DFT results

## clean GaN(10-10), surface Ga atom (bonded to 3 N, and to C of the adsorbate; 0.2 Å above the adsorbate-free surface's top heavy atom) beside reacted AlMe2Cl (split into CH3AlCl (on Ga and N) and CH3 (on Ga)), surface concentration Γ = 1.01 nm⁻²
r2SCAN ΔSCF on r2SCAN+rVV10 geometries results
remark: its lab check passed, but had no case like this; its calibration, in a metal, may not carry over; other products may be lower
Ga 2p3/2 core ionization energy (relative to the vacuum level of the surface with no adsorbate, calibrated using one experimental peak): 1121.59 eV

## clean β-Ga2O3(010) slab, surface Ga atom (bonded to H and 3 O; 0.1 Å above the adsorbate-free surface's top heavy atom) beside reacted GeH4 (split into GeH3 (on O) and H (on Ga)), surface concentration Γ = 0.73 nm⁻²
HSE06 ΔSCF on r2SCAN+rVV10 geometries results
remark: its lab check passed, but had no case like this; the surface is metastable, as it has a lower form; its calibration, in a metal, may not carry over; other products may be lower
Ga 2p3/2 core ionization energy (relative to the vacuum level of the surface with no adsorbate, calibrated using one experimental peak): 1123.09 eV